Calculated properties

* rhombohedral La4Sc in R-3m, rhombohedral, P = 1 GPa: GGA-PBEsol lowest optical phonon at the zone centre (negative if imaginary) 29.90 cm⁻¹
* Cs3K2AgSb2 in R-3m, -1.5% biaxial strain in the (0001) plane: r²SCAN lowest optical phonon at the zone centre (negative if imaginary) 37.57 cm⁻¹
* tetragonal Al4P3As in I-42m, tetragonal, +2.4% uniaxial deformation along [001]: r²SCAN lowest optical phonon at the zone centre (negative if imaginary) 137.6 cm⁻¹, mean lattice thermal conductivity at 300 K 50.06 W/(m K), lattice thermal conductivity across the c axis at 300 K 50.83 W/(m K), lattice thermal conductivity along the c axis at 300 K 48.52 W/(m K), mean lattice thermal conductivity at 300 K with a single isotope of each element 50.06 W/(m K)
* triclinic Mn3HgTe4 in P1, triclinic: PET-OMat-S (machine-learned potential) bulk modulus 34 GPa
* monoclinic Hf2AsTe2 in C2/m, monoclinic: BEEF-vdW volume 26.9 Å³/atom
* monoclinic Pb3S2Se in C2/c, monoclinic, (001) biaxial strain, ε_∥ = -2.4%, ε_⊥ = 0: PET-OMat-S (machine-learned potential) energy relative to the unstrained cell 11.23 meV/atom, mean in-plane stress, positive in tension -2.799 GPa
* trigonal PbInFeF6 in P3m1, trigonal: r²SCAN+rVV10 energy of formation -2.42 eV/atom
* WNi4 in I4/m: MACE-MPA-0 (machine-learned potential) energy of formation -0.11 eV/atom